DFT results

compound; method; remark; result
vacant O site in low-density amorphous InGaZnO₄ (mass density 4.75 g/cm³); HSE; "a learned potential made the glass; not checked against measurements; the RPA puts such levels lower in energy"; σ[ε(+2/0)] over samples, each charge at its lowest-energy site 0.05 eV
an O vacancy in amorphous In-Ga-Zn oxide (In:Ga:Zn = 3:2:1); DD-PBE0; "a learned potential made the glass; not checked against measurements"; σ[ε(+2/0)] over samples, each charge at its lowest-energy site 0.18 eV
an O vacancy in amorphous In-Zn oxide (In:Zn = 5:1); HSE; "a learned potential made the glass; not checked against measurements; the RPA puts such levels lower in energy; some of its traps are shallow in r2SCAN, and may ionise in a larger cell"; σ[ε(+2/0)] over samples, each charge at its lowest-energy site 0.14 eV
interstitial H in amorphous In-Ga oxide (In:Ga = 3:1); HSE; "a learned potential made the glass; not checked against measurements; the RPA puts such levels lower in energy; some of its traps are shallow in r2SCAN, and may ionise in a larger cell"; σ[ε(+1/-1)] over samples, each charge at its lowest-energy site 0.13 eV